Crystal  Symmetry  Functional  Bulk modulus [GPa]
CdBe4Te5  I-4m2  r2SCAN  55